With r²SCAN, we obtain for dhcp Al (P63/mmc) a density of states within about 0.2 eV of the Fermi level of 0.363 states/eV per atom and a mean Fermi velocity of 13.77 10⁵ m/s.